{"compound": "Sn₂TaBa₃O₉", "space_group": "P2/m", "system": "neutral vacant O site (VO) (site 4 of 4), 30 atoms/cell", "method": "DFT-LDA", "density of electronic states g(E) within roughly 0.4 eV on either side of the Fermi level [states/eV per atom]": 0.008}